Simulation summary

| Compound | System | Method | Remark | Result |
|---|---|---|---|---|
| isolated system of one neutral tin atom and one neutral hafnium atom | lowest electronic state found, relative to the separate atoms | scalar-relativistic ωB97M-V | not checked against measurements; lacks spin-orbit coupling, which matters here | energy relative to the separated atoms at R = 1.1 Å 177.8 eV; energy relative to the separated atoms at R = 1.2 Å 117.7 eV; energy relative to the separated atoms at R = 1.3 Å 78.41 eV; energy relative to the separated atoms at R = 1.4 Å 52.15 eV; energy relative to the separated atoms at R = 1.5 Å 34.50 eV; energy relative to the separated atoms at R = 1.6 Å 22.54 eV |
| isolated system of one neutral beryllium atom and one neutral tellurium atom | lowest electronic state found, relative to the separate atoms | scalar-relativistic MP2 | not checked against measurements | energy relative to the separated atoms at R = 1.5 Å 3.544 eV; energy relative to the separated atoms at R = 1.6 Å 1.039 eV; energy relative to the separated atoms at R = 1.8 Å -1.620 eV; energy relative to the separated atoms at R = 2 Å -2.421 eV |
| isolated system of one neutral iron atom and one neutral palladium atom | lowest electronic state found, relative to the separate atoms | scalar-relativistic CCSD(T) | not checked against measurements | energy relative to the separated atoms at R = 0.7 Å 554.3 eV; energy relative to the separated atoms at R = 0.8 Å 317.5 eV; energy relative to the separated atoms at R = 0.9 Å 189.6 eV; energy relative to the separated atoms at R = 1 Å 116.2 eV; energy relative to the separated atoms at R = 1.1 Å 72.22 eV; energy relative to the separated atoms at R = 1.3 Å 28.25 eV |
| an isolated pair of neutral K and W atoms | lowest electronic state found, relative to the separate atoms | scalar-relativistic r²SCAN | not checked against measurements; lacks spin-orbit coupling, which matters here | energy relative to the separated atoms at R = 1 Å 143.9 eV; energy relative to the separated atoms at R = 1.1 Å 93.48 eV; energy relative to the separated atoms at R = 1.2 Å 61.66 eV; energy relative to the separated atoms at R = 1.3 Å 41.21 eV; energy relative to the separated atoms at R = 1.4 Å 27.78 eV; energy relative to the separated atoms at R = 1.5 Å 18.88 eV |
| an isolated pair of neutral Se and Ag atoms | lowest electronic state found, relative to the separate atoms | scalar-relativistic CCSD(T) | not checked against measurements | energy relative to the separated atoms at R = 0.45 Å 3290.3 eV; energy relative to the separated atoms at R = 0.5 Å 2341.4 eV; energy relative to the separated atoms at R = 0.6 Å 1282.3 eV; energy relative to the separated atoms at R = 0.7 Å 763.2 eV; energy relative to the separated atoms at R = 0.8 Å 471.2 eV; energy relative to the separated atoms at R = 0.9 Å 291.2 eV |
| isolated system of one neutral scandium atom and one neutral yttrium atom | lowest electronic state found, relative to the separate atoms | scalar-relativistic LDA | not checked against measurements | energy relative to the separated atoms at R = 1.2 Å 52.72 eV; energy relative to the separated atoms at R = 1.3 Å 34.09 eV; energy relative to the separated atoms at R = 1.4 Å 21.72 eV; energy relative to the separated atoms at R = 1.5 Å 13.45 eV; energy relative to the separated atoms at R = 1.6 Å 7.878 eV; energy relative to the separated atoms at R = 1.8 Å 1.524 eV |
| isolated system of one neutral helium atom and one neutral platinum atom | lowest electronic state found, relative to the separate atoms | scalar-relativistic CCSD(T) | not checked against measurements; lacks spin-orbit coupling, which matters here | energy relative to the separated atoms at R = 0.6 Å 140.0 eV; energy relative to the separated atoms at R = 0.7 Å 79.72 eV; energy relative to the separated atoms at R = 0.8 Å 46.30 eV; energy relative to the separated atoms at R = 0.9 Å 26.92 eV; energy relative to the separated atoms at R = 1 Å 15.46 eV; energy relative to the separated atoms at R = 1.1 Å 8.703 eV |
| isolated system of one neutral beryllium atom and one neutral tin atom | lowest electronic state found, relative to the separate atoms | scalar-relativistic Hartree-Fock | not checked against measurements | energy relative to the separated atoms at R = 0.125 Å 9145.5 eV; energy relative to the separated atoms at R = 0.15 Å 6667.4 eV; energy relative to the separated atoms at R = 0.2 Å 3965.7 eV; energy relative to the separated atoms at R = 0.25 Å 2521.2 eV; energy relative to the separated atoms at R = 0.3 Å 1664.5 eV; energy relative to the separated atoms at R = 0.35 Å 1142.2 eV |
| isolated system of one neutral scandium atom and one neutral lutetium atom | lowest electronic state found, relative to the separate atoms | scalar-relativistic LDA | not checked against measurements | energy relative to the separated atoms at R = 0.7 Å 594.2 eV; energy relative to the separated atoms at R = 0.8 Å 349.6 eV; energy relative to the separated atoms at R = 0.9 Å 209.4 eV; energy relative to the separated atoms at R = 1 Å 128.7 eV; energy relative to the separated atoms at R = 1.1 Å 81.31 eV; energy relative to the separated atoms at R = 1.2 Å 51.63 eV |
| isolated system of one neutral boron atom and one neutral cesium atom | lowest electronic state found, relative to the separate atoms | scalar-relativistic r²SCAN | not checked against measurements | energy relative to the separated atoms at R = 1.2 Å 30.17 eV; energy relative to the separated atoms at R = 1.3 Å 20.01 eV; energy relative to the separated atoms at R = 1.4 Å 13.26 eV; energy relative to the separated atoms at R = 1.5 Å 8.755 eV; energy relative to the separated atoms at R = 1.6 Å 5.717 eV; energy relative to the separated atoms at R = 1.8 Å 2.155 eV |
| isolated system of one neutral zirconium atom and one neutral platinum atom | lowest electronic state found, relative to the separate atoms | scalar-relativistic MP2 | not checked against measurements; lacks spin-orbit coupling, which matters here | energy relative to the separated atoms at R = 1.1 Å 144.3 eV; energy relative to the separated atoms at R = 1.2 Å 87.52 eV; energy relative to the separated atoms at R = 1.3 Å 52.29 eV; energy relative to the separated atoms at R = 1.4 Å 30.03 eV; energy relative to the separated atoms at R = 1.5 Å 15.99 eV |
| an isolated pair of neutral Se and Y atoms | lowest electronic state found, relative to the separate atoms | scalar-relativistic r²SCAN | not checked against measurements | energy relative to the separated atoms at R = 1.3 Å 49.75 eV; energy relative to the separated atoms at R = 1.4 Å 32.92 eV; energy relative to the separated atoms at R = 1.5 Å 21.48 eV; energy relative to the separated atoms at R = 1.6 Å 12.76 eV; energy relative to the separated atoms at R = 1.8 Å 2.370 eV; energy relative to the separated atoms at R = 2 Å -2.535 eV |
| isolated system of one neutral sodium atom and one neutral molybdenum atom | lowest electronic state found, relative to the separate atoms | scalar-relativistic CCSD(T) | not checked against measurements; less sure, as one determinant describes the pair poorly | energy relative to the separated atoms at R = 1.8 Å 3.972 eV; energy relative to the separated atoms at R = 2 Å 1.681 eV; energy relative to the separated atoms at R = 2.2 Å 0.441 eV; energy relative to the separated atoms at R = 2.4 Å -0.244 eV; energy relative to the separated atoms at R = 2.6 Å -0.600 eV |
| isolated system of one neutral carbon atom and one neutral sulfur atom | lowest electronic state found, relative to the separate atoms | scalar-relativistic Hartree-Fock | not checked against measurements | energy relative to the separated atoms at R = 0.07 Å 12355.9 eV; energy relative to the separated atoms at R = 0.1 Å 7323.3 eV; energy relative to the separated atoms at R = 0.125 Å 5153.7 eV; energy relative to the separated atoms at R = 0.2 Å 2325.7 eV; energy relative to the separated atoms at R = 0.25 Å 1516.9 eV; energy relative to the separated atoms at R = 0.3 Å 1022.2 eV |
| isolated system of one neutral phosphorus atom and one neutral silver atom | lowest electronic state found, relative to the separate atoms | scalar-relativistic r²SCAN | not checked against measurements | energy relative to the separated atoms at R = 1.2 Å 40.37 eV; energy relative to the separated atoms at R = 1.3 Å 25.36 eV; energy relative to the separated atoms at R = 1.4 Å 15.72 eV; energy relative to the separated atoms at R = 1.5 Å 9.393 eV; energy relative to the separated atoms at R = 1.6 Å 5.198 eV; energy relative to the separated atoms at R = 1.8 Å 0.618 eV |
| isolated system of one neutral ruthenium atom and one neutral iridium atom | lowest electronic state found, relative to the separate atoms | scalar-relativistic r²SCAN | not checked against measurements; lacks spin-orbit coupling, which matters here | energy relative to the separated atoms at R = 1.1 Å 143.8 eV; energy relative to the separated atoms at R = 1.2 Å 85.38 eV; energy relative to the separated atoms at R = 1.3 Å 49.63 eV; energy relative to the separated atoms at R = 1.4 Å 27.81 eV; energy relative to the separated atoms at R = 1.5 Å 14.61 eV; energy relative to the separated atoms at R = 1.6 Å 6.745 eV |